Computed values

compound, space group, method, real part of the refractive index for E ∥ b at 589 nm, "refractive index (589 nm, 47° from c)", n(589 nm) at 30° from the a axis
CeMgCl6, C2/m, r2SCAN+rVV10 shifted to the HSE06 gap, 1.92, 2.04, 2.05